crystal  space group  functional  result
Tl2Cd5Se8  I-4m2  r2SCAN+rVV10  cell volume per atom 28.9 Å3/atom
rhombohedral La$_4$IrSe$_3$  R$\bar{3}$m  r2SCAN+rVV10  net spin moment 0.00 μB/atom
cubic polonium(IV) oxide  Fm$\bar{3}$m  HSE06  calculated E$_g$^dir 4.25 eV; calculated fundamental gap including spin–orbit effects 1.88 eV
monoclinic InSbS$_3$  P2$_1$/m  HSE06  calculated band gap E$_g$ 1.37 eV
monoclinic silver disilicate  P2/c  HSE06  calculated band gap E$_g$ 1.60 eV
hexagonal Hf$_4$C$_3$Sb  P6$_3$/mmc  r²SCAN  cell volume per atom 14.8 Å3/atom
orthorhombic Mg$_3$WN$_4$  Pmn2$_1$  Boltzmann equation in r2SCAN  relative coherence contribution to the lattice thermal conductivity at 300 K (BTE, r2SCAN) 0.62 %; κ$_{ph}$ anisotropy ratio (max/min, 300 K, r2SCAN-BTE) 1.30; smallest principal value of the lattice thermal conductivity tensor at 300 K calculated with the r²SCAN functional 31.3 W/m-K; mean phonon Γ/ω at 300 K (r2SCAN BTE) 0.65 %; orientation-averaged phonon thermal conductivity at 300 K from r²SCAN Boltzmann transport calculations 36.69 W/m-K
hexagonal ScHf  P$\bar{6}$m2  r²SCAN  formation energy per atom 0.04 eV atom⁻¹
AgInSnS4  Imma  r²SCAN  lattice thermal conductivity κ$_a$ at 300 K from r2SCAN BTE calculations 2.34 W/m-K; lattice thermal conductivity along the b axis at 300 K (BTE, r2SCAN) 1.95 W/m-K; lattice contribution to the c-axis thermal conductivity at 300 K from Boltzmann transport theory at the r2SCAN level 2.47 W/m-K; Λ at κ$_{cum}$/κ$_L$ = 0.5 (r2SCAN phonon BTE, 300 K) 55.9 nm; Tr(κ$_L$)/3 of the isotopically pure material at 300 K (BTE, r2SCAN functional) 2.26 W/m-K; τ$_{4ph}$⁻¹/τ$_{tot}$⁻¹ for heat-carrying modes (r2SCAN-BTE, T = 300 K) 9.5 %
orthorhombic Ba$_7$TiN$_6$  Pbcn  a photodiode's simulation (drift-diffusion, with HSE06's gap and AMSET on r2SCAN's bands)  photodiode 3 dB bandwidth 0.83 GHz; product of 3 dB bandwidth and QE 0.83 GHz; saturation photocurrent density 149.1 A/cm²; QE (λ = 355 nm) 100 %
orthorhombic SBTi  Cmcm  r2SCAN with the gap of HSE06, with independent particles  532 nm k value of the film 0.00; real part of the film's complex refractive index at 532 nm 2.50
trigonal MoAlSi  P3$_2$12  r²SCAN  cell volume per atom 14.2 Å3/atom